ordered Mg0.125Zn0.875Se (F-43m, cubic), carbon dopant on a selenium site, an ordered alloy, on the 16e site with 3 Zn + 1 Mg neighbours at a mean 2.47 Å; G0W0 from r2SCAN + r2SCAN relaxation energies (remark: the host's gap may be too narrow; not converged with the cell's size; not checked against measurements); (-/2-) double acceptor level above the valence band: 2.06 eV
α-cristobalite SiO2(101) with a single-silanol density of 4.9 nm⁻², band of the skeletal bend at C bonded to three C and O (mixed with the skeletal bend at Hf bonded to two Cl and three O; rock of CH3 bonded to C; one mode per cell) at the reacting site after the step O-HfCl3* + tBuOH → O-HfCl2(OtBu)* + HCl (earlier: HfCl4 binds at O-H and loses Cl as HCl), 1.6 nm² cell; DFT-PBEsol (remark: not checked against measurements; the product may have lower forms; rough, from few k-points); per-cell infrared absorption intensity summed over x and y in the surface plane: 11 km/mol
ZnO:Si with compensating cation vacancies, layered hexagonal with the layers fixed flat, cation-site fractions 4.17% Si and 4.17% vacant, stress-free, one quasi-random Zn44Si2O48 cell; r2SCAN+rVV10 (remark: not checked against measurements); energy relative to the wurtzite phase: 96.9 meV per formula unit
rutile SnO2 (P42/mnm), H on O's site, charge +1; r2SCAN + T-matrix (remark: not checked against measurements; the defect's scattering is probably a little low; a charged defect's resonance can depend on the cell's size; rough, as a distortion around the defect is nearly unstable); lowest phonon resonance frequency (sharp or broad resonance) in the scattering phase shifts: 2.1 THz
breakdown of Al(C2H5)3F already adsorbed on Al/Ru-terminated RuAl(110) into Al(C2H5)2F* and C2H5*; RPBE//rev-vdW-DF2 (remark: this method puts whole depositions too far uphill; a bond is so stretched that an adsorbate may be little more than its pieces); Δ_rE for separately adsorbed species: -0.77 eV
hexagonal La2O3 (P-3m1), F on O's site next to a vacancy of O, charge -3, spin 1, on the O site with 6 La at a mean 2.73 Å and the O site with 4 La at a mean 2.39 Å, about C1 symmetry, nucleus: La with 5 O at 2.36 to 3.12 Å and 1 F at 2.94 Å, 3.84 Å from the atom with the most spin; hybrid DFT (HSE06) (remark: the ground state is unsure); spin-up minus spin-down electron count in the atom's Voronoi cell: 0.239 electrons; atomic s spin population ρ_s (PAW sphere): 0.003 electrons; site-projected net spin of p character (PAW sphere): 0.011 electrons; integrated d spin density inside the atomic PAW sphere: 0.082 electrons; f-orbital spin population in the atom's PAW sphere: 0.012 electrons
shorted MIM capacitor with a wurtzite Al0.67Sc0.33N(0001) dielectric and Mo(110) electrodes, 8 cation planes thick, ordered alloy with zigzag chains of the rarer cation, bcc Mo strained to fit the film, abrupt single-domain model, polarized from bottom to top, with one N vacancy in the layer of cation plane 4 from the bottom, one per 83 Å², neutral cell, planes counted from the interface that the polarization points away from; r2SCAN+rVV10 (remark: not checked against measurements); layer-resolved out-of-plane cation–anion polar shift (cation layer 7): 0.54 angstrom; layer-resolved out-of-plane cation–anion polar shift (cation layer 8): 0.57 angstrom
HfO2 (hafnium oxide) (Pca21, orthorhombic), carbon–tantalum complex (C_O–Ta_Hf), in its lowest form at each charge; DFT (r2SCAN) (remark: not checked against measurements); relaxation volume for q = +3, E_F at the VBM: 4.3 Å3; relaxation volume for q = +3, E_F at the CBM: 9.7 Å3; formation energy shift per percent of tensile biaxial (001) strain, q = +3, at E_F = E_V: -92 meV/%; ∂E_form/∂ε for [100] uniaxial loading with free lateral relaxation, tensile strain positive, charge +3, Fermi energy at the VBM: -45 meV/%